Computed values

HSE06 predicts that rhombohedral Cd1 La2 Ni1 O6 (space group R-3) has a calculated E_g of 2.33 eV.

optB88-vdW predicts that orthorhombic Ca1 O8 Sr1 Y4 (space group Amm2) has a calculated E_g of 3.12 eV.